Computed values

formula; case; theory; remark; solute segregation energy, referenced to a substitutional site in bulk Ru (negative values favour segregation) [eV]
hcp Ru Σ7 (21-30)[0001] symmetrical tilt grain boundary with W impurity; substituting for Ru 0.8 Å from the boundary plane, one solute atom per 0.61 nm²; r2SCAN meta-GGA; this method missed its lab check; -0.34